r2SCAN meta-GGA gives hexagonal FeGeNb in #189 a calculated electronic band gap of 0.00 eV.
r2SCAN+rVV10 predicts that trigonal AgCu₃O₂P in #156 has a calculated electronic band gap of 0.00 eV.
r2SCAN meta-GGA gives orthorhombic Al₃BSr in #65 a calculated electronic band gap of 0.00 eV.
HSE06 hybrid DFT gives α-GeS a calculated electronic band gap of 1.69 eV. Experimentally, it has a band gap of 1.65 eV (orthorhombic, direct).